First-principles data

We ran PBE0-D3(BJ)//ωB97X-D3(BJ) on the gas-phase dissociative electron attachment e⁻ + CHCl2I → CHClI⁻ + Cl (remark: not checked against measurements) and found that its thermochemical onset at 0 K is 1.56 eV.

When the reaction GaMe3 → GaMe2* + Me* (GaMe3 = trimethylgallium) at a full inhibitor layer of butanethiol (bound by BuSH → C4H9S* + ½ H2; 5.9 per nm²) on clean Mo(110) surface (A = 1.54 nm², P = 10 Pa) is calculated with transition-state theory on optB88-vdW//r²SCAN+rVV10 (remark: not checked against measurements; a higher saddle may lie on the way; from a constrained structure, not a true saddle; the inhibitors move aside, over an unknown barrier; the product can fall back, so it assumes a further step that takes 1 s; the top may be a constrained point on the way into the layer; with estimated vibrations), the log10 of the net rate per site in s⁻¹ at 150 °C, ignoring competing reactions is -32.7, the log10 of the net rate per site in s⁻¹ at 250 °C, ignoring competing reactions is -29.2 and the log10 of the net rate per site in s⁻¹ at 350 °C, ignoring competing reactions is -26.8.

We ran r²SCAN+rVV10 on a surface Si atom (bonded to 4 Ni and Si, and to Br of the adsorbate; 0.1 Å above the adsorbate-free surface's top heavy atom) beside reacted SiBr4 (split into Br3Si (on Ni and Si) and Br (on Si)) on bare NiSi(010), in the setting Pnma, whose b is the shortest axis (coverage 0.89 per nm²) (remark: the thin slab distorts; the surface is metastable, as it has a lower form; other products may be lower) and found that its minimum Si–Ni bond length is 2.27 Å, its distance from Si to its farthest bonded Ni neighbor is 2.44 Å, its length of the Si–Si bond is 2.46 Å and its bond length between surface Si and adsorbate Br is 2.27 Å.

We ran r²SCAN on S substituting for Al at the Σ5 (310)[001] symmetric tilt grain boundary in θ-CuAl2 (substituting for Al 2.2 Å from the boundary plane, one solute atom per 0.91 nm²) (remark: not checked against measurements; the solute relaxes over 1 Å off that site) and found that its segregation energy relative to a substitutional site in bulk CuAl₂ (negative = favorable segregation) is 0.02 eV.

When the etch step (*Ge)(*Si)SiCl2 + HCl(g) → (*Si)SiCl3 + *GeH (HCl breaking the Si-Ge back bond; once the site has reacted with 1 Cl2) on Si0.5Ge0.5(100)-(2×1), with one Cl on each dimer atom (1.22 nm² cell) is calculated with HSE06-D3(BJ)//r²SCAN+rVV10 (remark: not checked against measurements; includes the strain of a crowded layer; one random arrangement of the alloy), the E_ads before reaction (negative = bound) is -0.19 eV and the reaction energy from the separated reactants to the product, at the best site found is -0.61 eV.

When Sb on Si's site next to interstitial C in diamond cubic Si (Fd-3m) (charge 0, spin 1/2, about Cs symmetry, nucleus: Si with 1 C at 1.80 Å and 3 Si at 2.33 to 2.41 Å, 3.08 Å from the atom with the most spin) is calculated with PBEsol on HSE06 geometries (remark: the isotropic part lacks core polarization), the ²⁹Si Fermi contact term is -54.8 MHz and the anisotropic HF interaction constant b for ²⁹Si (defined by A∥ = a + 2b) is -1.19 MHz.

We ran r²SCAN on Ag on Ge's site in diamond-cubic Ge (Fd-3m) (net spin 0 μB at charge +1 and 1 μB at charge 0) (remark: the spin is unsure; depends on the cell's size; such values missed their lab check) and found that its structural relaxation energy of the q = +1 state from the atomic positions of the q = 0 state is 0.02 eV, its Huang–Rhys factor S for relaxation in charge state +1 from the geometry of charge state 0 is 3.5, its ħω_eff, charge state q = +1, along the +1/0 configuration coordinate is 7 meV, its structural relaxation energy of the q = 0 state from the atomic positions of the q = +1 state is 0.02 eV, its Huang–Rhys factor S for relaxation in charge state 0 from the geometry of charge state +1 is 2.8 and its ħω_eff, charge state q = 0, along the +1/0 configuration coordinate is 8 meV.

We ran ωB97X-D3(BJ) on gaseous AsF2⁻ (singlet, anion of: arsenic difluoride) and found that its net Hirshfeld charge on the As atom is -0.35 e and its Hirshfeld charge on each F atom is -0.32 e.

We ran ωB97M-V//ωB97X-D3(BJ) on dissociative ionization of gaseous AsOBr into AsO + Br⁺ + 2 e⁻ by electron impact (remark: not checked against measurements) and found that its thermochemical onset at 0 K is 14.47 eV.

When Ta(NH₃)F(ads) → Ta(NH₂)F(ads) + H(ads) on ε-TaN(101̄1) (N termination) is calculated with optB88-vdW//rev-vdW-DF2 (remark: this method puts whole depositions too far uphill), the energy change of the surface reaction, each species adsorbed on its own is -1.56 eV.

When MoNi3 (Pmmn) ((110) top surface, current in that plane and perpendicular to [001], single crystal with fully diffuse surfaces, with the a axis shorter than b) is calculated with r²SCAN + a Boltzmann size-effect model (remark: not checked against measurements; its bulk resistivity comes from a calculation that missed its lab check), the resistivity at 295 K for a film thickness of 5 nm is 35.3 μΩ·cm, the resistivity at 295 K for a film thickness of 10 nm is 29.8 μΩ·cm and the resistivity at 295 K for a film thickness of 20 nm is 26.9 μΩ·cm.

When an O atom (bonded to 1 In and 2 Zn at 1.90 to 2.09 Å) in a-In–Ga–Zn–O with cation ratio In:Ga:Zn = 2:2:1 (quenched, defect-free, sample ID 7) is calculated with r²SCAN (remark: such values missed their lab check; a learned potential made the glass), the nuclear quadrupole coupling constant C_Q of ¹⁷O is 5.22 MHz and the asymmetry parameter η of the electric field gradient tensor is 0.76.

We ran CCSD(T)//ωB97X-D3(BJ) on the electron-impact fragmentation of FeCl₂ gas into the cation FeCl⁺ and the atomic anion Cl⁻ (remark: not checked against measurements) and found that its thermochemical onset at 0 K is 9.17 eV.

We ran r²SCAN on O vacancy in the vicinity of the a-InGa₃Zn₂O₈/a-HfO₂ interface (d = 3.0 Å from interface 2 into a-HfO₂, local coordination 3 × Hf, E_F = E_V (a-InGa₃Zn₂O₈), μ ref. O₂ molecule) (remark: one site in one model; not checked against measurements) and found that its formation energy for a defect charge of +1 is 3.62 eV.

We ran r²SCAN on Re on Zn's site in wurtzite ZnO (P63mc) and found that its shortest Re–O bond length, q = +4 is 1.78 Å, its off-center distance of the Re dopant, charge state +4 is 0.27 Å, its shortest Re–O bond length, q = +3 is 1.87 Å and its off-center distance of the Re dopant, charge state +3 is 0.29 Å.

We ran LAK + Boltzmann transport with a constant mean free path on orthorhombic LaCuGe₂ (Cmcm) (structure optimized with r2SCAN, axes chosen so that b > a > c) (remark: not checked against measurements) and found that its transverse ordinary magnetoresistance Δρ/ρ_0 (three-axis mean, B × mean free path = 100 T·nm) is 4.3 %, its transverse ordinary magnetoresistance Δρ/ρ_0 (three-axis mean, B × mean free path = 1000 T·nm) is 96 %, its longitudinal orbital magnetoresistance Δρ/ρ at Bℓ = 100 T nm, averaged over three axes is 2.6 % and its longitudinal orbital magnetoresistance Δρ/ρ at Bℓ = 1000 T nm, averaged over three axes is 41 %.